DFT results

F-transfer step from adsorbed RhF6 to the Rh(111) surface, RhF6* → RhF5* + F* / rev-vdW-DF2 / Rh-F distance in the transition state (breaking bond) 2.43 Å / magnitude of the transition state's imaginary frequency (rigid slab) 120 cm-1 / net Bader charge on the adsorbate in the transition state -1.68 e / zero-point correction to the forward barrier -0.04 eV
splitting of RhH(PF3)* into RhH* + PF3* on the mixed aluminum/rhodium-terminated RhAl(110) surface / rev-vdW-DF2 (remark: the barrier may be too low, as DFT didn't follow the whole path; an earlier saddle may be higher) / Rh-F distance in the transition state (breaking bond) 3.44 Å / magnitude of the transition state's imaginary frequency (rigid slab) 24 cm-1 / net Bader charge on the adsorbate in the transition state -0.72 e / zero-point correction to the forward barrier -0.03 eV